Compound  Space group  Theory  Remark  Highest zone-center phonon [cm⁻¹]
HgPbSTe  #160  LDA  without LO-TO splitting  185